According to DFT (PBE), CdNSc3 (space group Pm-3m, No. 221) has a formation energy of -1.0 eV atom⁻¹.
At the DFT (PBE) level, DyRu3B2 (space group P6/mmm) shows a formation energy of -0.5 eV atom⁻¹.
At the DFT (r2SCAN) level, K2Pb4Pd3 (space group R-3m, No. 166) shows a formation energy of -0.2 eV atom⁻¹.
At the DFT (r2SCAN) level, GaLiO4V (space group C2, No. 5) shows a formation energy of -2.3 eV atom⁻¹.